{"formula": "BaMgI4", "sg": "I-42m", "xc": "HSE06", "calculated least direct gap [eV]": 4.55}
{"formula": "SrCrTeO6", "sg": "C2", "xc": "r²SCAN+U+rVV10", "calculated band gap [eV]": 1.21}
{"formula": "FeOs3", "sg": "P6_3/mmc", "xc": "r2SCAN", "formation energy [eV/atom]": 0.12}
{"formula": "Ca2Pb", "sg": "Fm-3m", "xc": "HSE06 with spin-orbit coupling", "excess of the least direct gap over the band gap by HSE06 with spin-orbit coupling [eV]": 0.20, "narrowing of HSE06's band gap by spin-orbit coupling [eV]": 0.35}
{"formula": "Ba2Ag2CoO2Se2", "sg": "I4/mmm", "xc": "r2SCAN", "net magnetic moment [μB/atom]": 0.00}
{"formula": "Ni2FeOF5", "sg": "Pmn21", "xc": "r²SCAN+U", "density [g/cm³]": 4.73, "energy above competing phases [meV/atom]": 1}
{"formula": "OsSbAs", "sg": "P2/m", "xc": "HSE06", "calculated least direct gap [eV]": 1.35}
{"formula": "MnPdGa4", "sg": "P42/mmc", "case": "transition: Néel", "xc": "PBE force theorem, mean field", "mean-field Néel temperature by the force theorem [K]": 441}
{"formula": "LuMg2In", "sg": "P4/mmm", "xc": "r2SCAN", "volume [Å³/atom]": 23.2}
{"formula": "YNiRuSi2", "sg": "I-4m2", "xc": "r2SCAN", "net magnetic moment [μB/atom]": 0.00}
{"formula": "Ti2Tc", "sg": "I4/mmm", "xc": "PBEsol", "calculated band gap [eV]": 0.00}
{"formula": "TlCl", "sg": "P6_3/mmc", "xc": "HSE06", "calculated band gap [eV]": 2.81, "lab value": "TlCl (CsCl structure, Pm-3m): band gap = 3.25 eV (4.2 K, indirect, X6+ to R6-)"}
{"formula": "RbMgP", "sg": "P4/nmm", "xc": "PBE", "formation energy [eV/atom]": -0.64}
{"formula": "Li2BeCl4", "sg": "I-42m", "xc": "PBE", "density [g/cm³]": 1.74, "energy above competing phases [meV/atom]": -2, "cohesive energy [eV/atom]": 3.52}
{"formula": "Si6I7Br7", "sg": "P1", "xc": "r²SCAN+D4", "lattice energy [kJ/mol]": 149.9}
{"formula": "Hg6S3F2", "sg": "Fmm2", "xc": "r²SCAN+D4", "calculated band gap [eV]": 1.62}